Q: What does HSE06 give for GaB4As2P2Sb (space group P1)?
A: The calculated bandgap energy is 1.54 eV.